Simulation summary

Crystal  Symmetry  Method  Result
WPtCu  I4mm  LDA  reflectance at 589 nm 49.78 %; refractive index at 589 nm 3.307; extinction coefficient at 589 nm 2.791; refractive index at 193 nm 1.401; extinction coefficient at 193 nm 2.426
PbAl3Zn6Sr3Ge2  Fmm2, #42  LDA  calculated band gap 0.0 eV